Crystal; Symmetry; Theory; Formation energy from the elements [eV atom⁻¹]
Ga2Al4AsSb5; P3m1; PET-OMAD-S (machine-learned potential); -0.2